* TmAcW2N6 [C2/c]: r2SCAN Frohlich coupling (hole) 1.7, Frohlich coupling (electron) 2.0
* thortveitite-type Zn2V2O7, conduction-band electrons: r2SCAN + spin-orbit coupling highest power factor over relaxation time (300 K) 21 ×10¹⁰ W/(m K² s), highest power factor over relaxation time (600 K) 35 ×10¹⁰ W/(m K² s), highest power factor over relaxation time (900 K) 39 ×10¹⁰ W/(m K² s)